DFT results

[HSE06] rutile SnO₂, In_Sn–In_Sn pair, charge -1, spin 1/2, about Cs symmetry, nucleus: Sn with 6 O at 2.01 to 2.12 Å, 2.12 Å from the atom with the most spin (remark: the isotropic part lacks core polarization): tin-119 hyperfine tensor eigenvalue with the smallest absolute value = 131 MHz, ¹¹⁹Sn HFC tensor principal value (second largest in magnitude) = 138 MHz, largest-magnitude ¹¹⁹Sn A-tensor principal component = 154 MHz